Simulation summary

orthorhombic MnRbTe3Y (Cmcm, No. 63); r²SCAN+rVV10; ΔEf: -1.31 eV atom⁻¹